Computed values

HISS gives an O vacancy with added H and Cl near the interface of SiO2 on Si(001) (model 2) (0.8 Å from interface 1 on the Si side) (remark: one site in one model; one charge is only metastable; the same calculation in HSE06 missed its lab check) an E(+2/0) − E_V, with E_V of Si of -0.23 eV and an E(+1/0) − E_V, with E_V of Si of -0.78 eV.
HISS predicts that an O vacancy near the interface of HfO2/SiO2 on Si(001) (model 2) (4.6 Å into the amorphous HfO2 from interface 3, the second interface of SiO2 with HfO2, at a site bonded to 3 Hf) (remark: one site in one model; one charge is only metastable; a lower structure may be missing; the same calculation in HSE06 missed its lab check) has an E(+2/0) − E_V, with E_V of Si of 1.62 eV.
HISS gives interstitial hydrogen near the interface between Si2N2O and Si(001) (2.7 Å into Si from interface 1, 1 N bond(s) at q = +1, 1 Si bond(s) at q = -1) (remark: one site in one model; its depth differs with its charge; the same calculation in HSE06 missed its lab check) an E(+1/-1) − E_V, with E_V of Si of 1.23 eV.
DFT-r2SCAN gives P on Si's site near the interface of Si3N4 on Si(001) (1.2 Å into the Si from interface 1) (remark: one site in one model; one charge is only metastable; the same calculation in HSE06 missed its lab check) an E(+1/0) − E_V, with E_V of Si of 1.16 eV, an E(+1/-1) − E_V, with E_V of Si of 1.11 eV and an E(0/-1) − E_V, with E_V of Si of 1.06 eV.
DFT-HSE06 predicts that a Si dangling bond (backed by three Si, a model of the Pb1 centre) with Al in place of the Si near the interface of Si4O5N2 on Si(001) (1.1 Å from interface 2 on the Si side) (remark: one site in one model; this method missed its lab check) has an E(+2/0) − E_V, with E_V of Si of 0.37 eV.
TASK gives interstitial oxygen near the interface between Al2O3 and Si(001) (0.5 Å into the amorphous Al2O3 from interface 2, the lower (001) face of Si against Al2O3, bonded to 2 Si at charge 0, bonded to 3 Al at charge -2) (remark: one site in one model; includes a wider rearrangement of the stack; the defect moves or rebonds away from this site; not converged with the cell's size; its depth differs with its charge; the same calculation in HSE06 missed its lab check) an E(0/-2) − E_V, with E_V of Si of 0.23 eV.
DFT-HSE06 gives interstitial oxygen near the interface between HfO2 and Si(001) (0.6 Å into the Si from interface 2, the lower (001) face of Si against HfO2, bonded to 2 Si at charge 0, bonded to 1 Hf + 1 Si at charge -2) (remark: one site in one model; one charge is only metastable; its rebonding leaves an atom further out short of a bond; its depth differs with its charge; this method missed its lab check) an E(0/-2) − E_V, with E_V of Si of 1.42 eV, a CTL (0/-2) depth below the Si CBM of -0.29 eV, a defect level (0/-2) above E_V of a-HfO2 of 4.28 eV and an E_C − E_t (0/-2, a-HfO2) of 1.27 eV.
TASK predicts that interstitial O near the interface of Hf0.5Zr0.5O2/SiO2 on Si(001) (1.9 Å into the amorphous Hf0.5Zr0.5O2 from interface 2, the first interface of SiO2 with Hf0.5Zr0.5O2, bonded to 2 Hf + 1 O at charge 0, bonded to 2 Hf + 1 Zr at charge -2) (remark: one site in one model; one charge is only metastable; the same calculation in HSE06 missed its lab check) has an E(0/-2) − E_V, with E_V of Si of -1.92 eV.